- elementary step BH₂* + * → BH* + H* on Ru(10-15): r²SCAN+rVV10//rev-vdW-DF2 (remark: the same calculation in rev-vdW-DF2 missed its lab check) activation barrier from the adsorbed reactant 0.15 eV